First-principles data

[HSE06 on r²SCAN geometries] non-crystalline In–Ga–Zn oxide with [In]:[Ga]:[Zn] = 1:1:2, O atom (neighbours Ga at 1.91 Å (which has 4 O), Zn at 1.93 Å (3 O), Zn at 2.17 Å (4 O), In at 2.58 Å (6 O); 2.42 Å from the defect) at interstitial H (charge 0; as H on metal; nearest metals Zn at 1.8 Å, Zn at 1.8 Å, Ga at 2.5 Å, Zn at 2.9 Å and Zn at 3.0 Å) (remark: a learned potential made the glass; the structure isn't a minimum in HSE06; this form is never the stable one in HSE06): isotropic ¹⁷O hyperfine coupling = -34.9 MHz, principal ¹⁷O hyperfine value (smallest in size) = -14.8 MHz, principal ¹⁷O hyperfine value (middle in size) = -15.1 MHz, principal ¹⁷O hyperfine value (largest in size) = -74.8 MHz
[LAK on r²SCAN geometries] amorphous InGaZnO4, O atom (bonded to 2 Ga and 1 Zn; 3.06 Å from the defect) at interstitial H (charge -1; as H on metal; nearest metals Zn at 1.7 Å, Zn at 1.7 Å, In at 2.6 Å, Ga at 3.3 Å and Zn at 3.3 Å) (remark: such values missed their lab check; a learned potential made the glass; usually not the lowest form at this charge): quadrupole coupling C_Q of ¹⁷O = 4.64 MHz
[r²SCAN ΔSCF on r²SCAN+rVV10 geometries] bare Pnma-NiSi(010) (shortest cell edge along b), N atom (bonded to 3 H, and to Si of the surface) of intact adsorbed NH3, surface coverage 0.89 nm⁻² (remark: not checked against measurements; the thin slab distorts; the surface is metastable, as it has a lower form): core-level N 1s binding-energy shift (relative to N bonded to 3 H in gaseous NH3, after adding the adsorbate-free surface's work function) = 0.43 eV, initial-state part of the N 1s shift (relative to N bonded to 3 H in gaseous NH3, after adding the adsorbate-free surface's work function) = 3.99 eV, final-state (screening) part of the N 1s shift (relative to N bonded to 3 H in gaseous NH3, after adding the adsorbate-free surface's work function) = -3.56 eV
[rev-vdW-DF2] Ta(CH3O)4 on N-terminated ε-TaN(10-11): shortest bond from adsorbate Ta to surface N = 2.18 Å, shortest bond from adsorbate Ta to surface Ta = 2.78 Å, shortest bond from adsorbate O to surface Ta = 2.09 Å, longest Ta-O bond length within the adsorbate = 2.19 Å, longest C-O bond length within the adsorbate = 1.44 Å
[LAK on r²SCAN geometries] non-crystalline In–Ga–Zn oxide with [In]:[Ga]:[Zn] = 3:1:2, O atom (bonded to 4 In; 3.11 Å from the defect) at interstitial H (charge +1; as a hydroxyl; nearest metals Zn at 2.2 Å, Ga at 2.5 Å, In at 2.6 Å, In at 2.9 Å and In at 2.9 Å) (remark: such values missed their lab check; a learned potential made the glass): quadrupole coupling C_Q of ¹⁷O = 1.56 MHz
[r²SCAN+rVV10] anatase TiO2 with 1 Be for Ti and 2 F for O in 8 formula units, lowest arrangement found, stress-free, space group P1 (remark: not checked against measurements): theoretical band gap = 2.6 eV
[r²SCAN on HSE06 geometries] alpha-quartz SiO2 (P3_221, no. 154), carbon-on-oxygen substitution adjacent to a phosphorus-on-silicon substitution, charge +1, spin 1, about C1 symmetry, nucleus: O with 1 P at 1.53 Å and 1 Si at 1.66 Å, 2.64 Å from the atom with the most spin (remark: in a test radical the isotropic part was over 25% off the all-electron value): isotropic ¹⁷O hyperfine coupling a = -9.16 MHz, axial ¹⁷O hyperfine coupling b (A∥ = a + 2b) = -2.87 MHz
[optB88-vdW//rev-vdW-DF2] CH2CHCHO adsorbed on Rh(111) (remark: the same calculation in rev-vdW-DF2 missed its lab check on binding energies): harmonic free energy of adsorption at 10 Pa (200 °C) = -0.62 eV, harmonic free energy of adsorption at 10 Pa (300 °C) = -0.33 eV, harmonic free energy of adsorption at 10 Pa (400 °C) = -0.04 eV
[r²SCAN+rVV10] adsorbate-free Si(001)-(2x1), band of the scissor of AsH2 bonded to Si (one mode per cell) at the reacting site after the step AsH3(g) → AsH2* + H* (at the two atoms of one dimer (bare Si and bare Ge)), in-plane cell area of 2.4 nm² (remark: not checked against measurements; this method's intensities are noisy on Si and Ge, and weak ones by twofold or more; the product may have lower forms): infrared intensity (per cell, field normal to the surface) = 0.7 km/mol
[RPBE//rev-vdW-DF2] CHCHCH* → CHCHC* + H* on the Si-terminated tetragonal WSi2(112) surface: activation barrier from the adsorbed reactant = 0.87 eV
[RPBE//rev-vdW-DF2] C2H6(ads) → 2 CH3(ads) on Mo(111) (remark: not checked against measurements): reaction energy (each species adsorbed separately) = 0.02 eV
[r²SCAN] zinc-blende GaAs (F-43m, no. 216), platinum-on-gallium substitution (remark: this charge state isn't settled): Bader charge of the Pt atom (defect charge +1) = -0.34 e, Bader charge of the Pt atom (defect charge -1) = -0.46 e
[transition-state theory on rev-vdW-DF2//r²SCAN+rVV10] amorphous Al2O3 with 7.2 OH per nm², reaction Mo(cht)(CO)3 → Mo(cht)(CO)2* + CO (Mo(cht)(CO)3 = tricarbonyl(cycloheptatriene)molybdenum) at a full inhibitor layer of acetylacetone (enol) (bound by Hacac + OH* → C5H7O2* + H2O; 3.6 per nm²), less one molecule per cell,, 1.11 nm² cell, gas at 10 Pa (remark: not checked against measurements; a lower path may exist; an unconfirmed saddle; one patch of a glass that a learned potential made; the slab has a lower form; with estimated vibrations): Arrhenius activation energy of the reaction from the adsorbed state (250 °C) = 2.99 eV, log10 of the rate constant of the reaction from the adsorbed state in s⁻¹ (250 °C) = -17.0, log10 of the reverse rate constant in s⁻¹ (250 °C) = 10.3, log10 of the reaction probability per collision (250 °C) = -30.1
[rev-vdW-DF2//r²SCAN+rVV10] bare Cu(111), reaction [C2H3O2]* + Hf(NEtMe)4 → NEtMe* + [C2H3O2]Hf(NEtMe)3* (Hf(NEtMe)4 = tetrakis(ethylmethylamido)hafnium) at a full inhibitor layer of acetic acid (bound by AcOH → C2H3O2* + ½ H2; 6.7 per nm²), less one molecule per cell,, 1.48 nm² cell (remark: not checked against measurements; a product has no bond to the surface, and might desorb): reaction energy (from the separated reactants to the adsorbed products) = -1.00 eV
[r²SCAN] monoclinic HfO2, diffusion of interstitial tantalum, path: the lowest for long-range travel along one line, charge +2 (remark: a rival form or path lies close; not checked against measurements): migration volume (positive if pressure raises the barrier) = 0.8 Å³
[rev-vdW-DF2] elementary step (CH3)3CNH2* → (CH3)3CNH* + H* on Si-terminated MoSi2(10-11) (hexagonal phase): N-H distance in the transition state (breaking bond) = 1.41 Å, magnitude of the transition state's imaginary frequency (rigid slab) = 1204 cm-1, net Bader charge on the adsorbate in the transition state = -0.46 e, zero-point correction to the forward barrier = -0.21 eV
[r²SCAN+rVV10] polar orthorhombic (Pca21) Hf0.5Zr0.5O2 with Ga on 3.12% of the cation sites, Sc on 3.12% of the cation sites and compensating vacancies on 1.56% of the O sites, stress-free, one quasi-random Hf15Zr15GaScO63 cell: volume per cation site = 33.39 Å³, mean polar displacement of the anions from their fluorite sites = 0.264 Å
[HSE06 on r²SCAN+rVV10 geometries] planar-constrained hexagonal h-AlN with 12.5% of the cations replaced by Be and 12.5% by Si, fully relaxed, single Al36Be6Si6N48 SQS (remark: not checked against measurements): energy relative to the wurtzite phase = 266.4 meV per formula unit
[ωB97M-V/SMD//B3LYP-D4 with 12 explicit outer waters] aqueous equilibrium [Ce(NH3)(H2O)8]³⁺ ⇌ [Ce(NH3)(OH)(H2O)6]²⁺ + H2O + H⁺ (remark: this method missed its lab check; the method's mean absolute error on like measurements is 1.6 log units): pKa at 25 °C = 10.8, standard Gibbs energy of reaction at 25 °C = 61.4 kJ/mol
[HSE06 on r²SCAN geometries] amorphous oxide of Ga and Zn in the atomic ratio 1:2, O atom (bonded to 1 Ga and 2 Zn at 1.80 to 1.93 Å), quenched structure 1, no defects (remark: such values missed their lab check; a learned potential made the glass): quadrupole coupling C_Q of ¹⁷O = 5.38 MHz
[r²SCAN+rVV10] vacancy-compensated Sc-doped Pca2₁ HfO2, Sc on 12.5% of cation sites and vacancies on 3.12% of O sites, (001) film, εxx = εyy = -2%, single SQS cell (Hf28Sc4O62) (remark: not checked against measurements): mean static permittivity (at fixed strain) = 20.0, static permittivity normal to the film (at fixed strain) = 22.6, mean optical permittivity = 4.68, static permittivity along the long axis a (at fixed strain) = 17.8, static permittivity along b (at fixed strain) = 19.7, static permittivity along the polar axis c (at fixed strain) = 22.6
[r²SCAN] Al substituting for Si at the (131) twin boundary in C54 TiSi2, substituting for Si 1.5 Å from the boundary plane, one solute atom per 0.73 nm², with a the shortest axis and c the longest (remark: not checked against measurements): segregation energy from a substitutional site in bulk TiSi2 (negative if bound) = -0.15 eV
[r²SCAN] Si substituting for Co at the coincidence interface of B20 CoSi(001) with N-terminated TiN(111), one antisite atom per 1.15 nm², 6:15 coincidence of surface cells, 0° rotation, TiN strained by 1.5% and -2.4% (remark: not checked against measurements; an idealized interface, with no sites tried inside the TiN; may not be fully relaxed; the host has moments that may be an artifact; the interface was relaxed in a higher electronic state): segregation energy from a substitutional site in bulk CoSi (negative if bound) (most stable site) = -3.05 eV
[r²SCAN+rVV10] perovskite-type SrTiO3 co-doped on the Ti sublattice with 1 Al and 1 Nb per 4 formula units, lowest in energy of the arrangements tried, relaxed to σij = 0, P4/m space group (remark: not checked against measurements): share of O in the valence band edge = 0.97, share of Ti in the conduction band edge = 0.57, share of Nb in the conduction band edge = 0.39